| Crystal | Symmetry | Functional | Remark | Formation energy [eV/atom] |
|---|---|---|---|---|
| TiSiO$_4$ | P2$_1$/c | MACE-MPA-0 (machine-learned potential) | - | -2.93 |
| GaPt$_4$Sc$_5$ | P4/mmm | HSE06 hybrid DFT | doubtful: it includes the strain energy of another functional's geometry | -1.25 |
| Cu$_8$AuNi$_2$ | C2/m | HSE06 hybrid DFT | doubtful: it includes the strain energy of another functional's geometry | 0.04 |
| AgLiCs$_2$Br$_2$Cl$_2$ | Pmm2 | vdW-DF-cx | doubtful: it includes the strain energy of another functional's geometry | -1.76 |